the reaction SiHOH* → OH* + SiH* on Ru(0001) / rev-vdW-DF2 (remark: this method missed its lab check; a bond is so stretched that an adsorbate may be little more than its pieces; the barrier may be far too high, as the path may not begin at the reactant's lowest pose) / reaction barrier measured from the adsorbed reactant: 1.35 eV
surface dissociation step CH₂CNHCH₂* + * → CH₂CNHCH* + H* on Co/Si-terminated CoSi(100) / optB88-vdW//rev-vdW-DF2 (remark: the same calculation in rev-vdW-DF2 missed its lab check) / reaction barrier measured from the adsorbed reactant: 0.49 eV